DFT results

* W2PdB2 (Immm), on the lattice of W2CoB2: PBEsol near-Fermi-level density of states (DOS, window half-width ≈ 0.2 eV) 0.301 states/eV per atom, direction-averaged ω_p 4.314 eV, bulk resistivity × MFP, directional mean 13.99 10⁻¹⁶ Ω m²